When an F atom (in F5Mo; bonded to Mo; F-Mo 1.85 Å; one of 2 alike) of reacted MoF6 (split into F5MoO (with O from the slab, on Zn) and F (on Zn)) on bare wurtzite ZnO(10-10) (coverage 0.75 per nm²) is calculated with r2SCAN ΔSCF on r2SCAN+rVV10 geometries (remark: not checked against measurements; other products may be lower), the F 1s CLS in the initial-state approximation, relative to F bonded to Mo in isolated MoF6 molecules is -1.62 eV.

We ran r2SCAN ΔSCF on r2SCAN+rVV10 geometries on an F atom (in C4F5; bonded to C; one of 4 alike) of reacted hexafluorobutadiene (split into C4F5 (on Ti) and F (on Ti)) on clean TiN(100) slab (surface coverage 0.86 nm⁻²) (remark: not checked against measurements; other products may be lower) and found that its initial-state part of the F 1s shift (relative to F bonded to C in gaseous C4F6, F-C 1.31 Å, after adding the adsorbate-free surface's work function) is -1.82 eV.

We ran r2SCAN ΔSCF on r2SCAN+rVV10 geometries on an F atom (bonded to Mo, and to La of the surface) of intact adsorbed MoF6 on La2O3(0001) (hexagonal phase, clean surface) (surface coverage 0.83 nm⁻²) (remark: not checked against measurements; partly dissociated, with a bond stretched by over 18%; at best metastable, as a reacted form is lower; a bond of the surface opens) and found that its F 1s CLS in the initial-state approximation, relative to F bonded to Mo in isolated MoF6 molecules is -2.75 eV.